DFT results

AlN [P63mc], ordered alloy with Ga on 1 of 8 Al sites, wurtzite structure, neutral Al7GaN8 cell of symmetry P3m1, in shear on (10-10) along [-12-10], other stresses relaxed by DFT (r2SCAN) -> separation of the aluminum–nitrogen neighbours most extended by the load when sheared to 17.5% strain 1.918 angstrom, separation of the aluminum–nitrogen neighbours most extended by the load when sheared to 21% strain 1.925 angstrom, separation of the aluminum–nitrogen neighbours most extended by the load when sheared to 24.5% strain 1.931 angstrom, separation of the aluminum–nitrogen neighbours most extended by the load when sheared to 26.2% strain 1.933 angstrom, separation of the aluminum–nitrogen neighbours most extended by the load when sheared to 28% strain 1.936 angstrom